Simulation summary

RhZn₂O₄ (space group #74) | DFT-r2SCAN | ρ_calc 6.50 g cm⁻³ | decomposition energy (negative if stable) 53 meV atom⁻¹ | cohesive energy per atom 4.11 eV per atom
OsRuFe₂Na₄O₁₂ (space group #2) | r2SCAN+U | ρ_calc 5.28 g cm⁻³ | decomposition energy (negative if stable) 57 meV atom⁻¹ | density of states at the Fermi energy 0.26 per eV per atom